When a (001)-oriented surface of MoTa3 in Pmma (9.2 Å film) is calculated with r2SCAN, the average nearest-neighbor distance is 2.739 angstrom, the film thickness measured between the outermost atomic centers is 6.807 angstrom and the smallest interatomic separation is 2.684 angstrom.
When Zr2Nb2Pd in I4/mmm is calculated with HSEsol, the density of states within about 0.4 eV of the Fermi energy is 0.698 states/eV per atom.